Simulation summary

Calculations on AlCu3Ho3Si2 in No. 62 with DFT (r2SCAN) (remark: 4f moments left out) yield a magnetic moment of 0.0 μB/atom. With hybrid DFT (HSE06), we obtain for In8Ga23IrO48 in P1 a magnetic moment of 0.0 μB/atom.